| Compound | Space group | Case | Functional | Remark | Result |
|---|---|---|---|---|---|
| monoclinic As2Se3 | P21/c | Ru on As's site, on the 4e site with 3 Se neighbours at a mean 2.42 Å | hybrid DFT (HSE06) | this charge state isn't settled | distance from the Ru atom to its nearest neighbour, Se (charge -3) 2.43 Å; displacement of the Ru atom from the lattice site (charge -3) 0.27 Å |
| cristobalite-like germanium(IV) selenide | #122 | Ru interstitial defect (Ru_i) | hybrid DFT (HSE06) | this charge state isn't settled | distance from the Ru atom to its nearest neighbour, Se (charge +2) 2.47 Å; distance from the Ru atom to its nearest neighbour, Ge (charge 0) 2.32 Å; distance from the Ru atom to its nearest neighbour, Ge (charge -2) 2.35 Å; distance from the Ru atom to its nearest neighbour, Ge (charge -3) 2.35 Å; distance from the Ru atom to its nearest neighbour, Ge (charge -4) 2.31 Å |
| 2H-WSe2 | P63/mmc | interstitial Ru | r2SCAN+rVV10 | - | distance from the Ru atom to its nearest neighbour, Se (charge +2) 2.50 Å; distance from the Ru atom to its nearest neighbour, Se (charge +1) 2.36 Å |